According to r²SCAN+rVV10, C8H9ClN4O [P-1] has an electron m* at 12° relative to [111] of 1.5 m₀, a conduction-band effective mass 14° off the ac-plane normal of 3.1 m₀ and an electron m* at 24° relative to [10−1] of 6.2 m₀.
At the r²SCAN+rVV10 level, InAtBr$_{2}$ [C2/m] shows an electron m* at 3° relative to [101] of 0.22 m₀, an electron m* at 3° relative to [10−1] of 0.40 m₀ and a m$_{e}$* along b of 0.46 m₀.
According to r²SCAN+rVV10, Rb$_{2}$PaI$_{4}$Br$_{2}$ [C2/m] has a m$_{e}$* (15° from c*) of 21 m₀ and a m$_{e}$* along b of 45 m₀.
According to r²SCAN, RbBe$_{2}$(BO$_{3}$)F$_{2}$ [R32] has an effective mass of electrons in the (001) plane of 0.61 m₀ and an electron effective mass along c of 0.48 m₀.
At the r²SCAN+U level, Ce4Mn4O11 [Pm] shows a m$_{e}$* (13° from c*) of 0.47 m₀ and an electron effective mass along a direction 13° from [100] of 1.0 m₀.
At the r²SCAN+rVV10 level, FeSbO$_{2}$At [P2$_{1}$/m] shows a m$_{e}$* along b of 2.2 m₀, a conduction-band effective mass along the bc-plane normal of 5.7 m₀ and an electron effective mass along c of 20 m₀.
At the r²SCAN level, Li$_{3}$CuO$_{2}$ [Ibam] shows an electron effective mass along a of 0.82 m₀, an electron effective mass along c of 1.1 m₀ and a m$_{e}$* along b of 1.2 m₀.
At the r²SCAN level, Y$_{2}$SnF$_{8}$ [C2/m] shows an electron m* at 25° relative to [10−1] of 0.62 m₀, an electron m* at 3° relative to [101] of 2.2 m₀ and a m$_{e}$* along b of 2.4 m₀.
At the r²SCAN+rVV10 level, TbAg3(CN)6·3H2O [P63/mcm] shows an effective mass of electrons in the (001) plane of 0.35 m₀ and an electron effective mass along c of 7.5 m₀.
According to r²SCAN, Na3SbO4 [P2/c] has a m$_{e}$* (2° from c*) of 0.37 m₀, a m$_{e}$* along b of 0.42 m₀ and an electron effective mass along a direction 2° from [100] of 0.47 m₀.
At the r²SCAN+U+rVV10 level, NiVBr6 [P-31m] shows an effective mass of electrons in the (001) plane of 4.8 m₀ and an electron effective mass along c of 1.7 m₀.
At the r²SCAN level, RbLu(NH2)4 [C2/c] shows a m$_{e}$* along b of 0.45 m₀, an electron effective mass along a direction 4° from [100] of 0.46 m₀ and a m$_{e}$* (4° from c*) of 0.49 m₀.
According to r²SCAN, PdU2S4 [Fdd2] has a m$_{e}$* along b of 4.0 m₀, an electron effective mass along a of 5.0 m₀ and an electron effective mass along c of 6.8 m₀.
At the r²SCAN+rVV10 level, Tl$_{2}$TiCl$_{5}$F [I4mm] shows an effective mass of electrons in the (001) plane of 1.7 m₀ and an electron effective mass along c of 5.2 m₀.
At the r²SCAN+rVV10 level, RbKPtS$_{2}$ [Imm2] shows an electron effective mass along a of 0.39 m₀, a m$_{e}$* along b of 0.80 m₀ and an electron effective mass along c of 16 m₀.
At the r²SCAN+rVV10 level, KAuBr4 [P21/c] shows a m$_{e}$* along b of 0.44 m₀, a m$_{e}$* (20° from c*) of 0.81 m₀ and an electron effective mass along a direction 20° from [100] of 0.86 m₀.
According to r²SCAN+U, Mn2NbV3O12 [Pm] has a m$_{e}$* along b of 2.6 m₀, a m$_{e}$* (15° from c*) of 4.8 m₀ and an electron effective mass along a direction 15° from [100] of 28 m₀.
According to r²SCAN, La$_{3}$(TeO$_{6}$)(BO$_{3}$) [P6$_{3}$] has an effective mass of electrons in the (001) plane of 1.4 m₀ and an electron effective mass along c of 1.6 m₀.
At the r²SCAN level, Pb4Ga4GeS12 [P-421c] shows an effective mass of electrons in the (001) plane of 2.6 m₀ and an electron effective mass along c of 0.70 m₀.
According to r²SCAN, GdBiO$_{2}$S [P3m1] has an effective mass of electrons in the (001) plane of 0.64 m₀ and an electron effective mass along c of 0.77 m₀.
At the r²SCAN+rVV10 level, C$_{2}$H$_{12}$N$_{2}$O$_{7}$P$_{2}$ [P-1] shows a m$_{e}$* (17° from c*) of 0.64 m₀, an electron effective mass along a direction 11° from [100] of 0.81 m₀ and a conduction-band effective mass 17° off the ac-plane normal of 0.87 m₀.
At the r²SCAN level, ZnGeO3 [Amm2] shows an electron effective mass along a of 0.29 m₀, a m$_{e}$* along b of 0.37 m₀ and an electron effective mass along c of 0.38 m₀.
According to r²SCAN, YRuF$_{6}$ [R-3] has an effective mass of electrons in the (001) plane of 23 m₀ and an electron effective mass along c of 16 m₀.
According to r²SCAN, NaLi3Np2S6 [C2/m] has an electron m* at 21° relative to [101] of 16 m₀ and a m$_{e}$* along b of 29 m₀.